Computed values

formula & symmetry & system & theory & remark & result \\
\hline
rhombohedral YOF & R-3m & Si on F's site & DD-RSH-CAM & the carriers may be the host's own; a charge may not be stable; the host's gap may be too wide & trap level E$_{t}$ − E$_{v}$ (3-/4-) 7.60 eV; trap depth E$_{c}$ − E$_{t}$ (3-/4-) 0.93 eV; trap level E$_{t}$ − E$_{v}$ (4-/5-) 8.22 eV; trap depth E$_{c}$ − E$_{t}$ (4-/5-) 0.31 eV \\
OZn & - & $\mathrm{Sn_{Zn}}$, lowest-energy configuration for each charge state & hybrid DFT (HSE06) & not checked against measurements & trap level E$_{t}$ − E$_{v}$ (2+/1+) 1.98 eV; pressure derivative of the (+2/+1) level position above the valence-band maximum 5 meV/GPa; pressure derivative of the (+2/+1) level depth below the conduction-band minimum 11 meV/GPa \\
As on Se's site in free-standing monolayer 1T-ZrSe2 & - & - & hybrid DFT (HSE06) & depends on the cell's size; one charge is never the lowest in HSE06 (negative U); such values missed their lab check & trap level E$_{t}$ − E$_{v}$ (1+/0) 0.44 eV; trap depth E$_{c}$ − E$_{t}$ (1+/0) 0.77 eV; (+1/0) transition level referenced to vacuum -5.74 eV \\
zinc-blende Si$_{0.5}$Ge$_{0.5}$ & - & $\mathrm{Ir_{Si}}$, alloy with ordered site occupancies, energetically preferred defect structure taken separately for each charge & hybrid DFT (HSE06) & not checked against measurements & trap level E$_{t}$ − E$_{v}$ (1+/0) 0.54 eV; pressure derivative of the (+1/0) level position above the valence-band maximum -1 meV/GPa; pressure derivative of the (+1/0) level depth below the conduction-band minimum -17 meV/GPa \\
monoclinic HfO$_{2}$ & - & $\mathrm{Ru_{i}}$ & G0W0 from r2SCAN + r2SCAN relaxation energies & a lower state may be missing; less sure for a partly filled d or f shell; an unsure finite-size correction; the host's gap may be too narrow; not converged with the cell's size; not checked against measurements & trap level E$_{t}$ − E$_{v}$ (3+/2+) 1.91 eV \\
Se_W defect in freestanding single-layer 2H-WSe$_{2}$ at +2% biaxial strain & - & - & r2SCAN+rVV10 & such values missed their lab check & trap level E$_{t}$ − E$_{v}$ (1+/0) 0.03 eV; trap depth E$_{c}$ − E$_{t}$ (1+/0) 1.43 eV; (+1/0) transition level referenced to vacuum -5.41 eV; trap level E$_{t}$ − E$_{v}$ (0/1-) 1.22 eV; trap depth E$_{c}$ − E$_{t}$ (0/1-) 0.24 eV; (0/-1) transition level referenced to vacuum -4.22 eV \\
beta-N$_{4}$Si$_{3}$ & P6$_{3}$/m, No. 176 & $\mathrm{H_{i}}$-$\mathrm{O_{i}}$ pair, M$_{tot}$ = 1 μ_B at q = 0, M$_{tot}$ = 0 μ_B at q = -1, metastable state at q = 0 & DFT (r2SCAN) & one charge is never the lowest (negative U); this method missed its lab check & trap level E$_{t}$ − E$_{v}$ (0/1-) 0.60 eV; trap depth E$_{c}$ − E$_{t}$ (0/1-) 4.39 eV \\
tetragonal ordered Ge$_{0.25}$Si$_{0.75}$ & P$\bar{4}$m2, No. 115 & $\mathrm{La_{Ge}}$, chemically ordered alloy & DD-RSH-CAM & less sure for a partly filled d or f shell; a charge may not be stable; this method missed its lab check & trap level E$_{t}$ − E$_{v}$ (1+/0) 0.40 eV; trap depth E$_{c}$ − E$_{t}$ (1+/0) 0.49 eV; trap level E$_{t}$ − E$_{v}$ (0/1-) 0.42 eV; trap depth E$_{c}$ − E$_{t}$ (0/1-) 0.47 eV \\
HfZrO4 & P-1 & Si on Zr's site, an ordered alloy & r2SCAN with HSE06 band edges & the host's gap may be too narrow & trap level E$_{t}$ − E$_{v}$ (1-/2-) 4.93 eV; trap depth E$_{c}$ − E$_{t}$ (1-/2-) 0.45 eV \\
B-Nb$_{2}$O$_{5}$ & - & $\mathrm{F_{O}}$, site 8f (2 × Nb, mean bond length 1.94 Å) & r2SCAN with HSE06 band edges + a polaron self-interaction correction & the host's gap is unsure; this method missed its lab check & trap level E$_{t}$ − E$_{v}$ (1+/0) 3.60 eV; trap depth E$_{c}$ − E$_{t}$ (1+/0) 0.46 eV \\
N on Zr's site in free-standing monolayer ZrNCl (β) & - & - & hybrid DFT (HSE06) & one charge is never the lowest in HSE06 (negative U); such values missed their lab check & trap level E$_{t}$ − E$_{v}$ (1+/0) 1.89 eV; trap depth E$_{c}$ − E$_{t}$ (1+/0) 1.00 eV; (+1/0) transition level referenced to vacuum -5.54 eV; trap level E$_{t}$ − E$_{v}$ (0/1-) 1.35 eV; trap depth E$_{c}$ − E$_{t}$ (0/1-) 1.54 eV; (0/-1) transition level referenced to vacuum -6.08 eV \\
an extra Al atom in amorphous SiOₓ with x = 1.5 & - & mean over cells' lowest sites & PBEsol on r2SCAN geometries & not checked against measurements; the glass is a bond-switching model & trap level E$_{t}$ − E$_{v}$ (1+/0) 1.29 eV \\
monoclinic O$_{2}$Zr & P2$_{1}$/c, No. 14 & $\mathrm{Pb_{Zr}}$, lowest-energy configuration for each charge state & DD-r2SCAN & not checked against measurements & trap level E$_{t}$ − E$_{v}$ (1+/0) 0.66 eV; pressure derivative of the (+1/0) level position above the valence-band maximum -7 meV/GPa; pressure derivative of the (+1/0) level depth below the conduction-band minimum 9 meV/GPa \\
rhombohedral AlLaO$_{3}$ & R$\bar{3}$c, No. 167 & $\mathrm{V_{O}}$, lowest-energy configuration for each charge state & DFT (r2SCAN) & not checked against measurements & trap level E$_{t}$ − E$_{v}$ (2+/1+) 2.73 eV \\
monoclinic GaInO$_{4}$Zn & P2/m, No. 10 & $\mathrm{Li_{Zn}}$-$\mathrm{H_{i}}$ pair, cation-ordered structure, total magnetic moment 1 μB for q = +1 and 0 μB for q = 0 & hybrid DFT (HSE06) & - & trap level E$_{t}$ − E$_{v}$ (1+/0) 0.17 eV; trap depth E$_{c}$ − E$_{t}$ (1+/0) 2.85 eV \\
Ta_Mo defect in freestanding single-layer 2H-MoS$_{2}$ at +2% biaxial strain & - & - & dielectric-dependent range-separated hybrid r2SCAN & a charge is only barely stable; such values missed their lab check & trap level E$_{t}$ − E$_{v}$ (1+/0) 0.04 eV; trap depth E$_{c}$ − E$_{t}$ (1+/0) 2.20 eV; (+1/0) transition level referenced to vacuum -6.47 eV \\
zinc-blende GaP & F-43m & Na on Ga's site & r2SCAN with HSE06 band edges + a polaron self-interaction correction & may be too deep & trap level E$_{t}$ − E$_{v}$ (1-/2-) 0.99 eV; trap depth E$_{c}$ − E$_{t}$ (1-/2-) 1.27 eV \\
oxygen interstitial defect in a-In-Zn-O, In/Zn = 5/1 & - & at a site where it rests at charge 0 as a peroxide ion, with O bonded to Zn at 2.05 Å, In at 2.30 Å, In at 2.37 Å, and O bonded to In at 2.12 Å, In at 2.23 Å, In at 2.39 Å & HSE06 (relaxed in HSE06) & a learned potential made the glass; not checked against measurements, and a related check on crystals missed; one site in one model & trap level E$_{t}$ − E$_{v}$ (0/2-) 1.39 eV \\
CuAu-I Ga$_{0.5}$Al$_{0.5}$As & - & $\mathrm{Li_{Al}}$, chemically ordered alloy & r2SCAN with HSE06 band edges & may be too deep; only probably shallow & trap level E$_{t}$ − E$_{v}$ (0/1-) 0.09 eV; trap depth E$_{c}$ − E$_{t}$ (0/1-) 1.76 eV \\
C on B's site beside a vacancy of N in free-standing monolayer h-BN & - & - & r2SCAN+rVV10 & such values missed their lab check & trap level E$_{t}$ − E$_{v}$ (2+/1+) -1.16 eV; (+2/+1) transition level referenced to vacuum -7.20 eV; trap level E$_{t}$ − E$_{v}$ (1+/0) 1.22 eV; (+1/0) transition level referenced to vacuum -4.82 eV; trap level E$_{t}$ − E$_{v}$ (0/1-) 4.61 eV; (0/-1) transition level referenced to vacuum -1.43 eV \\
quartz (O$_{2}$Si) & P3$_{2}$21, No. 154 & $\mathrm{C_{Si}}$-$\mathrm{V_{O}}$ pair, lowest-energy configuration for each charge state & hybrid DFT (HSE06) & not checked against measurements & trap level E$_{t}$ − E$_{v}$ (1-/2-) 7.42 eV \\
rhombohedral ordered PbZr$_{0.5}$Ti$_{0.5}$O$_{3}$ & R3m, No. 160 & $\mathrm{Mo_{Pb}}$, Wyckoff 3a site, 9-fold coordinated by O, mean neighbour distance 2.77 Å & hybrid DFT (HSE06) & a lower state may be missing; less sure for a partly filled d or f shell; the host's gap is unsure & trap level E$_{t}$ − E$_{v}$ (1-/2-) 3.30 eV; trap depth E$_{c}$ − E$_{t}$ (1-/2-) 0.62 eV \\
substitutional defect Si_W in an unsupported WSi$_{2}$N$_{4}$ sheet one monolayer thick & - & - & hybrid DFT (HSE06) & a charge is only barely stable; such values missed their lab check & trap level E$_{t}$ − E$_{v}$ (1+/0) 0.08 eV; trap depth E$_{c}$ − E$_{t}$ (1+/0) 2.56 eV; (+1/0) transition level referenced to vacuum -5.40 eV \\
bixbyite In$_{2}$O$_{3}$ & Ia$\bar{3}$, No. 206 & $\mathrm{Si_{In}}$-$\mathrm{O_{i}}$ pair, lowest-energy configuration for each charge state & DD-r2SCAN & not checked against measurements & trap level E$_{t}$ − E$_{v}$ (1+/1-) 2.69 eV; pressure derivative of the (+1/-1) level position above the valence-band maximum 30 meV/GPa; pressure derivative of the (+1/-1) level depth below the conduction-band minimum 6 meV/GPa \\